MACE-MPA-0 (machine-learned potential) run on ZrPt3Se5Te3 (No. 156), Se-site Br (BrSe) (site 5 of 5), 1 out of 15 (remark: doubtful: it includes the strain energy of another functional's geometry) finished: energy of substitution = -0.26 eV
OFR2 run on V3Al2C (No. 213), C-site B (B_C), 1 out of 4 finished: energy of substitution = 0.63 eV